Computed values

Calculations on the (010) surface of YSc5S6 (space group C2/m) (16.5 Å film) with hybrid DFT (HSE06) yield a work function of 2.93 eV. Calculations on the In2ZnIr (0001) surface (space group P6_3/mmc, No. 194) (8.6-Å-thick slab) with DFT (r2SCAN) yield a work function of 3.82 eV. Calculations on the NbTiHfSi6 (110) surface (space group Imm2, No. 44) (9.1-Å-thick slab) with DFT (LDA) yield a work function of 4.15 eV. Calculations on the SnNi2Ce2 (010) surface (space group Immm, No. 71) (5.8-Å-thick slab) with DFT (r2SCAN) (remark: doubtful) yield a work function of 4.03 eV. Calculations on the AuNb (100) surface (space group Cmme, No. 67) (3.6-Å-thick slab) with HSEsol+SOC yield a work function of 4.31 eV. With optB86b-vdW, we obtain for the AlFeCr2 (110) surface (space group F-43m, No. 216) (6.0-Å-thick slab) (remark: doubtful) a work function of 4.96 eV. With r2SCAN+SOC, we obtain for the InCuSc (11-20) surface (space group P6_3/mmc, No. 194) (9.0-Å-thick slab) a work function of 4.34 eV. Calculations on bromine-site tellurium in a sheet of lutetium oxybromide (12.5% Te doping) with optPBE-vdW (remark: doubtful) yield a work function of 5.92 eV. With hybrid DFT (HSE06), we obtain for the Pt3YP (100) surface (space group I4mm, No. 107) (7.9-Å-thick slab) a work function of 4.08 eV. Calculations on the ordered MgIn0.8Al0.2 (110) surface (space group P4/mmm, No. 123) (8.9-Å-thick slab) with hybrid DFT (HSE06) yield a work function of 3.93 eV. With DFT (r2SCAN), we obtain for a (100) film of ThPd2Ge2 (about 8 Å thick, with Si for the outermost Ge) a work function of 4.17 eV. With DFT (LDA), we obtain for the SnIn2Au6 (010) surface (space group C2/m, No. 12) (8.0-Å-thick slab) a work function of 4.93 eV. With DFT (r2SCAN), we obtain for the (010) surface of InGeTe3 (space group P21/m) (8.5 Å film) a work function of 5.22 eV. With DFT (r2SCAN), we obtain for the IrGe (110) surface (space group Pnma, No. 62) (6.0-Å-thick slab) a work function of 4.76 eV. With DFT (r2SCAN), we obtain for the (010) surface of Hf2CoAu (space group P21/m) (8.3 Å film) a work function of 4.06 eV. Calculations on the AgMgSr6 (100) surface (space group I4/mmm, No. 139) (14.3-Å-thick slab) with DFT (r2SCAN) yield a work function of 2.66 eV.